r2SCAN+rVV10+SOC run on Cr atom adsorbed on the surface of a freestanding 1T-HfS2 monolayer (remark: such values missed their lab check) finished: acceptor ionization energy (0/-1) = 1.65 eV, trap depth E_c − E_t (0/-1) = -0.08 eV, ε(0/-1) vs. vacuum = -4.99 eV
r2SCAN meta-GGA run on zinc-blende SiGe in F-43m, W interstitial, ordered alloy, lowest-energy configuration along the migration path (remark: not checked against measurements) finished: relaxation volume in charge state 0 = 5.1 Å³
rev-vdW-DF2 run on the reaction NH3* → NH2* + H* on Ru(0001) precovered with 2.9 PF3 per nm², 1.02 nm² cell (remark: this method missed its lab check on clean surfaces' barriers) finished: transition-state energy relative to the adsorbed reactant = 1.26 eV, E_TS − E(separately adsorbed products) = 1.30 eV, TS energy shift, covered minus clean surface, gas-referenced = -0.13 eV
HSE06 hybrid DFT run on monoclinic ZrO2 in P21/c, Ti on Zr's site next to Y on Zr's site, in its lowest form at each charge (remark: not checked against measurements) finished: lowest principal value of the defect elastic dipole, q = -1, Fermi energy at the valence-band maximum (expansion positive) = -3.0 eV, elastic dipole tensor, middle principal component, q = -1, E_F at VBM, positive if the defect expands the lattice = 1.5 eV, largest elastic dipole eigenvalue at charge -1, Fermi energy at the valence-band maximum (positive if the lattice expands) = 8.1 eV
r2SCAN+rVV10 run on Br-terminated Si(001)-(2×1), neutral Pb atom on Si's site, slab model with a 2.36 nm² lateral cell (remark: this method missed its lab check) finished: segregation energy from layer 9 to the surface layer, negative if favorable = -0.29 eV, second-layer (first subsurface layer) segregation energy, referenced to the ninth layer, negative if favourable = -0.20 eV, segregation energy from the ninth to the third atomic layer (between the dimer rows), negative if favourable = -0.25 eV, energy change on moving the atom from the ninth to the third layer, beneath a dimer row = 0.04 eV, segregation energy from the ninth to the fourth atomic layer (between the dimer rows), negative if favourable = -0.24 eV, fourth-layer segregation energy under a dimer row, referenced to the ninth layer, negative if favourable = 0.16 eV
r2SCAN+rVV10//rev-vdW-DF2 run on reaction Ni(CH2CHCH2)Cp(g) + 16 N2O(g) → Ni(s) + 8 CO2(g) + 5 H2(g) + 16 N2(g) (remark: this method missed its lab check, putting depositions too far uphill) finished: reaction energy (electronic) = -38.67 eV, Gibbs free energy change at 200 °C for gaseous reactants and products each at 1 bar = -48.07 eV, Gibbs free energy change at 300 °C for gaseous reactants and products each at 1 bar = -49.72 eV, Gibbs free energy change at 400 °C for gaseous reactants and products each at 1 bar = -51.40 eV
ωB97X-D3(BJ) run on reactant complex of the gas-phase protolysis Cu(iPr-amd) + H2O2 → Cu(OOH) + HiPr-amd, singlet; HiPr-amd: N,N'-diisopropylacetamidine, iPr-amd: N,N'-diisopropylacetamidinate finished: ΔS with respect to the free reactants at 298 K and 1 bar = -172.6 J/(mol K), Hirshfeld charge of the first reactant fragment = 0.03 e
r2SCAN + one-dimensional multiphonon theory with HSE06 coupling run on wurtzite aluminium nitride in P6_3mc, pair made of the H interstitial and substitutional Ti on the Al site, total spin moment of 0 μB in the 0 charge state and 1 μB in the -1 charge state (remark: such values missed their lab check badly, and real capture can be far faster) finished: direct multiphonon electron capture cross-section at 300 K, charge state 0 = 2.3e-17 cm²
harmonic transition-state theory on r2SCAN+rVV10//rev-vdW-DF2 run on SiBrI* dissociation to SiI* and Br* on Mo/Si-terminated t-MoSi2(110) (remark: the same calculation in rev-vdW-DF2 missed its lab check on barriers; no saddle, as the path falls straight to the products) finished: log10(k_f/s⁻¹) at 200 °C = 12.7, log10(k_f/s⁻¹) at 300 °C = 12.6, log10(k_f/s⁻¹) at 400 °C = 12.6, log₁₀(k_−1/s⁻¹), reverse step, per site with θ = 1 for each reacting adsorbate, T = 300 °C = 10.2
PW6B95-D3(BJ)//ωB97X-D3(BJ) run on the product complex of the gas-phase ligand exchange VOCl3 + AlH(CH3)2 → VH(O)Cl2 + Al(CH3)2Cl, singlet (remark: not checked against measurements) finished: enthalpy change from the free reactants at 298 K = -132.7 kJ/mol
r2SCAN+rVV10 run on bare TiN(100), reaction SiH3* → SiH2* + H* (further dissociation; following SiH3(NiPr2) → SiH3* + NiPr2*; the grafted Si is bonded to no atom of the surface), 1.16 nm² cell (remark: not checked against measurements) finished: ΔE_rxn = 0.43 eV
DD-PBE0 on HSE06 geometries run on alpha-quartz silicon(IV) oxide, pair made of the K interstitial and substitutional C on the O site, net charge +1, spin quantum number 1, approx. C1 local symmetry (remark: such values missed their lab check; not corrected for spin contamination) finished: ZFS parameter D (spin-spin only) = 24614 MHz, spin-spin ZFS parameter abs(E_SS) = 213 MHz
r2SCAN meta-GGA run on amorphous In-Ga-Zn oxide (In:Ga:Zn = 2:1:3), O atom (bonded to 1 In and 3 Zn; 3.34 Å from the defect) at interstitial H (charge -1; as H on metal; nearest metals Zn at 1.7 Å, Zn at 1.7 Å, Zn at 2.5 Å, Zn at 2.7 Å and In at 3.0 Å) (remark: such values missed their lab check; a learned potential made the glass; usually not the lowest form at this charge; includes a lasting rearrangement of the glass) finished: NQCC C_Q for ¹⁷O = -2.95 MHz, EFG asymmetry parameter η = 0.87
r2SCAN meta-GGA run on In-Ga-Zn oxide (amorphous, 5:1:3 metal atomic ratio), O atom (bonded to 3 In and 1 Zn; 3.05 Å from the defect) at interstitial H (charge -1; as a hydroxyl; nearest metals Zn at 2.6 Å, Zn at 2.6 Å, In at 2.6 Å, In at 2.6 Å and Ga at 2.7 Å) (remark: such values missed their lab check; a learned potential made the glass; metals trap two of the electrons, and in HSE06 such forms are almost never as stable as charge +1; includes a lasting rearrangement of the glass) finished: NQCC C_Q for ¹⁷O = -2.06 MHz, EFG asymmetry parameter η = 0.26
r2SCAN+rVV10 run on Al2O3(0001) (α phase, bare surface), band of the rock of CH3 bonded to N (the 4th highest in wavenumber of 4 such; 5 modes per cell) at the reacting site after the step SiMe2(NMe2)2 → SiMe2(NMe2)* + NMe2*, computational cell 1.4 nm² in area (remark: such values missed their lab check in r2SCAN+rVV10; other bonds also changed, which the equation doesn't show; the product may have lower forms) finished: intensity-weighted average harmonic wavenumber = 1122 cm⁻¹, harmonic wavenumber after deuteration (H → D) = 886 cm⁻¹
r2SCAN meta-GGA run on N dangling bond + H, backed by two Si, near the interface of Si3N4 on polar Al0.25Ga0.75N faces, interface 1, a-Si3N4 on the metal face of Al0.25Ga0.75N(0001), 5.3 Å into the Si3N4 (remark: one site in one model; shallow levels aren't counted; a lower structure may be missing; a form with H as a separate proton is probably lower) finished: lowest-energy charge state over the entire Al0.25Ga0.75N bandgap = 0.00 e